With ωB97X-D3(BJ), we obtain for the reactant complex of the gas-phase ligand exchange TaH3Cp2 + Al(CH3)3 → TaH3(CH3)Cp + Al(CH3)2Cp (total electron spin 0) a r(Al–C) for the bond made in the reaction of 3.34 Å and a Mayer bond order of the Al–C bond formed in the reaction of 0.02.
With ωB97X-D3(BJ), we obtain for the reactant complex of the gas-phase ligand exchange Pt(CH3)2(cod) + AlH(CH3)2 → PtH(CH3)(cod) + Al(CH3)3 (singlet; cod: 1,5-cyclooctadiene) a r(Al–C) for the bond made in the reaction of 3.02 Å and a Mayer bond order of the Al–C bond formed in the reaction of 0.07.